Calculated properties

When the (010) NbGaO4 surface in Pnc2 (7.0 Å film) is calculated with optPBE-vdW, the computed electronic band gap is 3.31 eV.

We ran HSE06 hybrid DFT on the (10-10) Rh3La2Ge surface in P6_3/mmc (14.6 Å film) and found that its computed electronic band gap is 0.00 eV.

When the (001) AlFe2 surface in I4_1/amd (11.2 Å film) is calculated with r2SCAN meta-GGA, the computed electronic band gap is 0.00 eV.

When PtCaSiGe2 in I4mm is calculated with WC, the computed electronic band gap is 0.00 eV.

We ran CAM-B3LYP on Sc4TeSe3Cl4 in Fmm2 and found that its computed electronic band gap is 4.66 eV.

When the (11-20) surface of AlGeP in P3m1 (7.8 Å film) is calculated with HSE06 hybrid DFT, the computed electronic band gap is 1.07 eV.

We ran DD-r2SCANH on Pb2SrI6 in C2/m and found that its computed electronic band gap is 3.66 eV.

We ran HSEsol on cotunnite-type MnF2 (remark: not the ground state) and found that its computed electronic band gap is 4.34 eV. Experiment gives MnF2 (phase not stated) a band gap of 9.9 eV (polymorph uncertain).

When a thin (001)-oriented layer of ZrO2 (about 8 Å thick, with Se for the outermost O) is calculated with PBE0@PBE, the computed electronic band gap is 2.57 eV.

When BaSrTi2Sn4O12 in I4mm is calculated with DD-r2SCANH, the computed electronic band gap is 2.73 eV.

We ran HSE12 on the (10-10) Al3RhNb2 surface in P6_3/mmc (13.5 Å film) and found that its computed electronic band gap is 0.00 eV.

When the (110) Ag3KTe2 surface in C2/m (8.6 Å film) is calculated with HSE06 hybrid DFT, the computed electronic band gap is 1.60 eV.

We ran HSE06 hybrid DFT on the (010) surface of La2WN4 in Fddd (5.3 Å film) and found that its computed electronic band gap is 2.26 eV.

When the (11-20) Zn3Mg2Se4Te surface in R3m (4.1 Å film) is calculated with HSEsol+SOC, the computed electronic band gap is 3.35 eV.

When ZrSeTe in Cm is calculated with HSEsol, the computed electronic band gap is 0.00 eV.

We ran PBEsol+D3(BJ) on AlCu2 in P-3m1 and found that its computed electronic band gap is 0.00 eV.